We ran r²SCAN on the orthorhombic NiMg<sub>4</sub>La (010) surface (space group Pmma) (no spin) and found that its surface energy is 0.92 J/m².
When the triclinic PtNi<sub>7</sub>Ge<sub>8</sub> (20-1) surface (space group P-1) (no spin) is calculated with r²SCAN, the surface energy is 1.41 J/m².
We ran r2SCAN, quasi-harmonic to first order on tetragonal Co<sub>9</sub>Ge<sub>4</sub>B<sub>2</sub> (space group I-42m) and found that its mean linear thermal expansion at 300 K by r2SCAN is 12.1 10⁻⁶/K, its mean linear thermal expansion from 300 to 1000 K by r2SCAN is 13.4 10⁻⁶/K, its mean Grüneisen parameter at 300 K by r2SCAN is 2.01 and its thermal pressure coefficient at 300 K by r2SCAN is 6.91 MPa/K.
We ran r²SCAN on monoclinic Pr<sub>6</sub>P<sub>5</sub> (space group C2/m) and found that its formation energy is -1.62 eV per atom.